First-principles data

Crystal & System & Functional & Remark & Thermochemical reaction threshold ΔE(0 K) [eV] \\
\hline
gas-phase ion-pair formation e⁻ + AsCl2(OEt) → AsCl(OEt)⁺ + Cl⁻ + e⁻ & - & CCSD(T)//ωB97X-D3(BJ) & not checked against measurements & 7.44 \\
gas-phase dissociative electron attachment e⁻ + iPrNH2 → NHiPr⁻ + H & parent molecule: isopropylamine & ωB97M-V//ωB97X-D3(BJ) & not checked against measurements & 3.54 \\
the gas-phase dissociative ionization e⁻ + HfMeCl → HfMe⁺ + Cl + 2 e⁻ & - & B2GP-PLYP-D3(BJ)//ωB97X-D3(BJ) & not checked against measurements & 11.59 \\
gas-phase dissociative electron attachment e⁻ + Hf(OMe)4(PH3) → Hf(OMe)3(PH3)⁻ (as loosely held pieces) + OCH3 & - & ωB97M-V//ωB97X-D3(BJ) & not checked against measurements & 4.69 \\
loss of F⁻ from GaF$_{3}$ on gas-phase electron attachment to leave neutral GaF$_{2}$ & - & PBE0-D3(BJ)//ωB97X-D3(BJ) & not checked against measurements & 1.73 \\
the gas-phase ion-pair formation e⁻ + Hf(CF3)(OMe)3 → Hf(OMe)3⁺ + CF3⁻ + e⁻ & - & PBE0-D3(BJ)//ωB97X-D3(BJ) & not checked against measurements & 7.81 \\
dissociative ionization of gaseous NiF$_{3}$ into NiF$_{2}$ + F⁺ + 2 e⁻ by electron impact & - & CCSD(T)//ωB97X-D3(BJ) & not checked against measurements & 19.08 \\
gas-phase dissociative ionization e⁻ + Ir(thd)(CO)2 → Ir(thd)(CO) + CO⁺ + 2 e⁻ & thd: 2,2,6,6-tetramethyl-3,5-heptanedionato & PBE0-D3(BJ)//ωB97X-D3(BJ) & not checked against measurements & 17.10 \\
gas-phase dissociative attachment (e + AlH$_{3}$(OH$_{2}$) → H + AlH$_{2}$(OH$_{2}$)⁻, anion made up of weakly associated fragments) & - & r2SCAN-D4//ωB97X-D3(BJ) & not checked against measurements & 2.78 \\
gas-phase dissociative electron attachment e⁻ + Zn(CH2SiMe3)Cl → ZnCl⁻ + CH2SiMe3 & - & r2SCAN-D4//ωB97X-D3(BJ) & not checked against measurements & 1.01 \\
F⁻ + SnFI⁺ ion-pair channel of gas-phase SnF$_{2}$I under electron impact & - & PBE0-D3(BJ)//ωB97X-D3(BJ) & not checked against measurements & 8.89 \\
the gas-phase dissociative electron attachment e⁻ + MoOCl2 → MoCl2 + O⁻ & - & r2SCAN-D4//ωB97X-D3(BJ) & not checked against measurements & 5.29 \\
the gas-phase dissociative ionization e⁻ + SiCl2(OEt) → SiCl2 + OEt⁺ (rearranged) + 2 e⁻ & - & r2SCAN-D4//ωB97X-D3(BJ) & not checked against measurements & 9.55 \\
electron-impact cracking of BrF$_{3}$ gas to BrF$_{2}$⁺ + F + 2e⁻ & - & r2SCAN-D4//ωB97X-D3(BJ) & not checked against measurements & 13.09 \\
dissociative ionization of gas-phase PtOCl2 by electron impact to give PtCl2⁺ + O + 2e⁻ & - & CCSD(T)//ωB97X-D3(BJ) & not checked against measurements; a ground state's spin is unsure & 13.11 \\
dissociative electron attachment to gas-phase Mg(SH) giving SH⁻ and Mg & - & PBE0-D3(BJ)//ωB97X-D3(BJ) & not checked against measurements & -0.10 \\
H atom loss on electron ionization of gaseous TiH$_{3}$Cl leaving a rearranged TiH$_{2}$Cl⁺ cation and 2 free electrons & - & CCSD(T)//ωB97X-D3(BJ) & not checked against measurements & 9.96 \\
gas-phase dissociative electron attachment e⁻ + SnCl3(OtBu) → SnCl2(OtBu)⁻ + Cl & - & ωB97M-V//ωB97X-D3(BJ) & not checked against measurements & -0.14 \\
the gas-phase dissociative electron attachment e⁻ + TaF5(NCMe) → TaF4(NCMe)⁻ + F & NCMe: acetonitrile & B2GP-PLYP-D3(BJ)//ωB97X-D3(BJ) & not checked against measurements & 4.35 \\
gas-phase dissociative ionization e⁻ + AlF3(OMe2) → AlF3 + Me2O⁺ + 2 e⁻ & - & CCSD(T)//ωB97X-D3(BJ) & not checked against measurements & 11.46 \\
the gas-phase dissociative electron attachment e⁻ + Ru(allyl) → Ru + allyl⁻ & - & CCSD(T)//ωB97X-D3(BJ) & not checked against measurements; some of this molecule's thresholds have a large triples correction; an atom's spin-orbit lowering may be too small & 2.35 \\
the gas-phase dissociative electron attachment e⁻ + i-C3F7 → CF3CF⁻ + CF3 & parent molecule: heptafluoroisopropyl radical & B2GP-PLYP-D3(BJ)//ωB97X-D3(BJ) & not checked against measurements & 1.86 \\
gas-phase dissociative electron attachment e⁻ + BH(OtBu) → BH + OtBu⁻ & - & B2GP-PLYP-D3(BJ)//ωB97X-D3(BJ) & not checked against measurements & 3.47 \\
gas-phase dissociative ionization e⁻ + SiBr(OMe)3 → SiBr(OMe)2⁺ + OCH3 + 2 e⁻ & - & PBE0-D3(BJ)//ωB97X-D3(BJ) & not checked against measurements & 11.60 \\
loss of H⁻ from NH$_{2}$I on gas-phase electron attachment to leave neutral NHI & - & PBE0-D3(BJ)//ωB97X-D3(BJ) & not checked against measurements & 3.30 \\
electron-impact cracking of WO$_{2}$F gas to WO$_{2}$⁺ + F + 2e⁻ & - & ωB97M-V//ωB97X-D3(BJ) & not checked against measurements & 15.07 \\
electron-induced fragmentation of a free Co(OAc)$_{2}$ molecule into Co(OAc) + OAc⁺ + 2e⁻ with the ion in a rearranged structure & - & B2GP-PLYP-D3(BJ)//ωB97X-D3(BJ) & not checked against measurements; spin-contaminated; an electronic state is unsure & 12.80 \\
gas-phase dissociative electron attachment e⁻ + Ti(NEtMe) → Ti⁻ + NEtMe & - & PBE0-D3(BJ)//ωB97X-D3(BJ) & not checked against measurements; a ground state's spin is unsure & 2.69 \\
gas-phase dissociative ionization e⁻ + MgCl(SMe) → MgCl⁺ + SMe + 2 e⁻ & - & ωB97M-V//ωB97X-D3(BJ) & not checked against measurements & 10.84 \\
the gas-phase ion-pair formation e⁻ + Mg(OH) → Mg⁺ + OH⁻ + e⁻ & - & B2GP-PLYP-D3(BJ)//ωB97X-D3(BJ) & not checked against measurements & 8.91 \\
gas-phase dissociative ionization e⁻ + MoCl(PMe3)2 → MoCl(PMe3) + PMe3⁺ + 2 e⁻ & - & ωB97M-V//ωB97X-D3(BJ) & not checked against measurements & 8.72 \\
the gas-phase ion-pair formation e⁻ + InMe2Ph → InMe2⁺ + Ph⁻ + e⁻ & - & B2GP-PLYP-D3(BJ)//ωB97X-D3(BJ) & not checked against measurements & 7.98 \\